DFT results

Q: What does ωB97M-V//r2SCAN+rVV10 with a CCSD(T) cluster correction give for the reaction O-H* + SiCl4 → O-SiCl3* + HCl (first ligand exchange) on α-cristobalite SiO2(101) with 4.9 single silanols per nm² (1.63 nm² cell) (remark: r2SCAN+rVV10 missed its lab check on barriers)?
A: The ΔE‡ (from the adsorbed state) is 0.99 eV, the transition-state energy relative to the separated reactants is 0.54 eV, the reverse reaction barrier relative to the adsorbed product state is 1.53 eV and the overall energy barrier including desorption (largest rise from any state to a later one) is 0.99 eV.

Task: estimate the ωB97M-V//r2SCAN+rVV10 result for the reaction O-H* + SiMe2(NMe2)2 → O-SiMe2(NMe2)* + HNMe2 (first ligand exchange) on α-Al2O3(0001), hydroxylated, 15.3 bridging OH groups/nm² (1.37 nm² slab cell) (remark: r2SCAN+rVV10 missed its lab check on barriers).
Answer: ΔE‡ (from the adsorbed state) 1.93 eV, transition-state energy relative to the separated reactants 1.03 eV, reverse reaction barrier relative to the adsorbed product state 2.53 eV and overall energy barrier including desorption (largest rise from any state to a later one) 1.93 eV

Task: estimate the rev-vdW-DF2//r2SCAN+rVV10 result for the reaction N-H* + Si2Cl6 → N-Si(SiCl3)Cl2* + HCl (first ligand exchange; SiCl3 = trichlorosilyl) on (0001) surface of β-Si3N4 covered by 6.0 NH2 and 6.0 NH per nm² (1.50 nm² slab cell) (remark: r2SCAN+rVV10 missed its lab check on barriers).
Answer: ΔE‡ (from the adsorbed state) 0.65 eV and transition-state energy relative to the separated reactants -0.03 eV

Q: What does HSE06-D3(BJ)//r2SCAN+rVV10 give for the reaction C2H4(g) → C2H4* (addition to dangling bonds; one C atom bonds to each site) at the two atoms of one dimer (bare Ge and bare Ge) on 2×1-reconstructed clean Si(001) (2.36 nm² slab cell) (remark: r2SCAN+rVV10 missed its lab check on barriers)?
A: The ΔE‡ (from the adsorbed state) is 0.36 eV, the transition-state energy relative to the separated reactants is -0.49 eV and the reverse activation energy is 0.99 eV.

Q: What does optB88-vdW//r2SCAN+rVV10 give for the reaction SiMe3(NMe2) → SiMe3* + NMe2* (with further changes of bonds; SiMe3(NMe2) = (dimethylamino)trimethylsilane) on H-terminated Co(0001) with one H atom in every fcc hollow (lateral cell area: 0.84 nm²) (remark: r2SCAN+rVV10 missed its lab check on barriers)?
A: The barrier height measured from the adsorbed state is 2.56 eV and the transition-state energy relative to the separated reactants is 1.79 eV.

Q: What does RPBE//r2SCAN+rVV10 give for the reaction AsH3(g) + Cl* → AsH2* + HCl(g) (exchange with a surface group; the two bonds swap partners) at a surface Si atom on Cl-terminated Si(110) (periodic cell with a 1.25 nm² cross section) (remark: not checked against measurements; includes the strain of a crowded layer)?
A: The intrinsic activation energy (adsorbed state to transition state) is 4.01 eV and the transition-state energy relative to the separated reactants is 4.13 eV.

Q: What does ωB97M-V//r2SCAN+rVV10 give for the reaction WCl5 → WCl4* + Cl* on a-HfO2 with a surface OH coverage of 6.7 per nm² (lateral cell area: 1.19 nm²) (remark: r2SCAN+rVV10 missed its lab check on barriers; a higher saddle may lie on the way; includes a rearrangement of the surface; one patch of a glass that a learned potential made; other bonds change too)?
A: The barrier height measured from the adsorbed state is 0.41 eV.

Q: What does ωB97M-V//r2SCAN+rVV10 give for the reaction NH2* + Hacac → acac* + NH3 (Hacac = acetylacetone (enol)) on AlN(0001), with NH2 on three in four of the top Al atoms and NH3 on the rest (1.00 nm² cell) (remark: r2SCAN+rVV10 missed its lab check on barriers; from a constrained structure, not a true saddle; the polar slab has an unscreened field)?
A: The barrier height measured from the adsorbed state is 3.99 eV and the transition-state energy relative to the separated reactants is 3.31 eV.

Task: estimate the PBE0-D3(BJ) on r2SCAN+rVV10 geometries result for the reaction Zr-O + H2O → Zr-OH + H-O of one molecule with one Zr-O bond in amorphous ZrO2 (at one 2.05 Å bond picked as typical, with the attacked Zr bonded to 6 O, and the leaving O to 3 Zr at angles of 99° and 125° to the bond) (remark: barely checked against measurements; a learned potential made the glass; other bonds change too; probably about 0.2 eV too low, to judge by coupled cluster on molecules; the search is unsure in glasses with a metal; includes the molecule's move from another atom, where it may react more easily; the attacked bond doesn't fully break).
Answer: E_act with respect to the molecule's most favorable state next to the bond 0.87 eV

Q: What does rev-vdW-DF2//r2SCAN+rVV10 give for the reaction RuO4 → RuO3* + O* (dissociative adsorption) on bare Al(111) (1.10 nm² cell) (remark: r2SCAN+rVV10 missed its lab check on barriers; a higher saddle may lie on the way; a lower path may exist; other bonds change too; the saddle covers only a later part of the step)?
A: The activation barrier from the start of the path is 0.76 eV, the transition-state energy relative to the separated reactants is -8.67 eV and the reverse activation energy is 1.56 eV.

Q: What does r2SCAN+rVV10 give for the reaction Ru(dmbd)(CO)3 → Ru(CO)3* + dmbd* (Ru(dmbd)(CO)3 = tricarbonyl(2,3-dimethylbutadiene)ruthenium) at a full inhibitor layer of aniline (bound by aniline → C6H6N* + ½ H2; 4.5 per nm²) on bare TiN(100) (1.78 nm² cell) (remark: not checked against measurements; from a constrained structure, not a true saddle; its electronic state is in doubt; the inhibitors move aside, over an unknown barrier)?
A: The barrier height measured from the adsorbed state is 5.94 eV.

Task: estimate the ωB97M-V//r2SCAN+rVV10 result for the etch step *Ga + *AsH2 + HCl(g) → *Ga-Cl + AsH3(g) (HCl turning AsH2 into AsH3; once the site has reacted with 1 HCl) on GaAs(110), with one OH on each top Ga and one H on each top As (1.35 nm² cell) (remark: not checked against measurements; a barrierless path may exist; a higher saddle may lie on the way; a lower path may exist; a surface atom is also pulled from its site; other bonds change too; the saddle covers only a later part of the step; the surface is metastable, as it has a lower form).
Answer: barrier height measured from the adsorbed state 0.73 eV

Task: estimate the HSE06-D3(BJ)//r2SCAN+rVV10 result for the reaction Ru(dmpd)2 → C14H21Ru* + H* (by C-H scission; Ru(dmpd)2 = bis(2,4-dimethylpentadienyl)ruthenium) on amorphous MoO3 with 4.1 OH/nm² (model of the native oxide on Mo) (lateral cell area: 1.46 nm²) (remark: r2SCAN+rVV10 missed its lab check on barriers; a structure isn't fully relaxed; from a constrained structure, not a true saddle; includes a surface proton's move; its electronic state is in doubt; one patch of a glass that a learned potential made).
Answer: barrier height measured from the adsorbed state 1.70 eV

Task: estimate the r2SCAN+rVV10 result for the reaction Mg(C5H5)2(g) + H* → MgC5H5* + C5H6(g) (exchange with a surface group; the molecule's C atom bonds to the surface group's H atom, and the rest of the molecule stays on the surface) at a surface N atom on GaN(000-1) surface with hydrogen adatoms (three-quarters of the surface atoms H-terminated, A = 1.05 nm² per cell) (remark: not checked against measurements; a lower path may exist).
Answer: barrier height with respect to an intermediate 1.46 eV, transition-state energy relative to the separated reactants 0.43 eV and reverse barrier from an intermediate 0.58 eV

Task: estimate the r2SCAN+rVV10 result for the ligand transfer F* + SiHCl(CH3)2 → Cl* + SiHF(CH3)2, which hands Cl to a top Zr atom (originally bonded to 6 F) on β-ZrF4(100) (1.54 nm² cell) (remark: this method missed its lab check on barriers).
Answer: barrier height measured from the adsorbed state 0.87 eV, transition-state energy relative to the separated reactants -0.07 eV, activation energy of the reverse reaction, measured from the adsorbed products 0.90 eV and overall barrier including desorption (largest rise from any state to a later one) 0.87 eV

Q: What does HSE06-D3(BJ)//r2SCAN+rVV10 give for the etch step (*Ge)GeCl3 → *GeCl + GeCl2(g) (GeCl2 leaving; once the site has reacted with 2 Cl2) on Cl-terminated Ge(100)-(2×1), one Cl per dimer atom (lateral cell area of 1.28 nm²) (remark: r2SCAN+rVV10 missed its lab check on barriers; includes the strain of a crowded layer)?
A: The activation energy is 0.48 eV and the activation energy of the reverse reaction, measured from the adsorbed products is 0.56 eV.